amorphous GeO2, reaction Ge-O + CH3OH → Ge-OCH3 + H-O of one molecule with one Ge-O bond, at one 1.75 Å bond picked for a low transition state, with the attacked Ge bonded to 4 O, and the leaving O to 2 Ge at an angle of 113° to the bond, at the transition state by r2SCAN+rVV10 (remark: a learned potential made the glass; the attacked bond doesn't fully break) -> net Bader charge of the germanium atom under attack 2.53 e, q_Bader(leaving O) -1.25 e, Bader charge on the O atom of the molecule -1.18 e, Bader effective charge of the H atom that undergoes transfer 0.65 e
amorphous phase of GeSe2, reaction Ge-Se + H2O → Ge-OH + H-Se of one molecule with one Ge-Se bond, encounter complex before reaction at one typical 2.39 Å bond, first shell of attacked Ge: 4 Se, of departing Se: 2 Ge, angle at Se 78° by r2SCAN+rVV10 (remark: a learned potential made the glass) -> net Bader charge of the germanium atom under attack 0.98 e, q_Bader(leaving Se) -0.52 e, Bader charge on the O atom of the molecule -1.23 e, Bader effective charge of the H atom that undergoes transfer 0.60 e
amorphous GeS2, reaction Ge-S + H2 → Ge-H + H-S of one molecule with one Ge-S bond, at one 2.33 Å bond picked for a low transition state, with the attacked Ge bonded to 4 S, and the leaving S to 3 Ge at angles of 76° and 81° to the bond, in the product by r2SCAN+rVV10 (remark: a learned potential made the glass) -> net Bader charge of the germanium atom under attack 1.39 e, q_Bader(leaving S) -0.30 e, Bader charge on the attacking H atom of the molecule -0.28 e, Bader effective charge of the H atom that undergoes transfer 0.01 e
amorphous phase of GeSe, reaction Ge-Ge + HF → Ge-F + H-Ge of one molecule with one Ge-Ge bond, transition state, at a typical 2.5 Å Ge–Ge bond, attacked Ge bonded to 2 Se and 2 Ge, leaving Ge to 2 Se and 2 Ge at 92°, 99° and 144° to the bond by r2SCAN+rVV10 (remark: a learned potential made the glass) -> net Bader charge of the germanium atom under attack 0.83 e, q_Bader(leaving Ge) 0.46 e, Bader charge on the F atom of the molecule -0.74 e, Bader effective charge of the H atom that undergoes transfer 0.40 e